PBE0-D3(BJ)//ωB97X-D3(BJ) predicts that the gas-phase ion-pair formation e⁻ + MnCp(CO)(CNMe) → Mn(CO)(CNMe)⁺ + Cp⁻ + e⁻ (CNMe: methyl isocyanide) (remark: not checked against measurements; a ground state's spin is unsure) has a thermochemical onset at 0 K of 7.07 eV. CCSD(T)//ωB97X-D3(BJ) predicts that the gas-phase dissociative ionization e⁻ + GaCl3(NCMe) → GaCl2(NCMe)⁺ + Cl + 2 e⁻ (NCMe: acetonitrile) (remark: not checked against measurements) has a thermochemical onset at 0 K of 10.78 eV. CCSD(T)//ωB97X-D3(BJ) gives the gas-phase dissociative electron attachment e⁻ + SiMe3(StBu) → SiMe3⁻ + StBu (remark: not checked against measurements) a thermochemical onset at 0 K of 2.96 eV. CCSD(T)//ωB97X-D3(BJ) gives the polar dissociation of an isolated SnF4(C2H4) molecule to SnF3(C2H4)⁺ and F⁻ by electron impact (remark: not checked against measurements) a thermochemical onset at 0 K of 9.41 eV. ωB97M-V//ωB97X-D3(BJ) predicts that the gas-phase dissociative ionization e⁻ + BMe2(SiMe3) → BMe(SiMe3)⁺ + CH3 + 2 e⁻ (remark: not checked against measurements) has a thermochemical onset at 0 K of 10.13 eV. ωB97M-V//ωB97X-D3(BJ) gives the gas-phase dissociative electron attachment e⁻ + Mg(EtCp)F → MgF + EtCp⁻ (remark: not checked against measurements) a thermochemical onset at 0 K of 1.82 eV. ωB97M-V//ωB97X-D3(BJ) gives the gas-phase dissociative electron attachment e⁻ + YCp2(SH) → YCp2 + SH⁻ (remark: not checked against measurements) a thermochemical onset at 0 K of 2.07 eV. CCSD(T)//ωB97X-D3(BJ) gives the gas-phase dissociative electron attachment e⁻ + SiF4(NHMe2) → SiF4⁻ + HNMe2 (remark: not checked against measurements) a thermochemical onset at 0 K of 1.02 eV.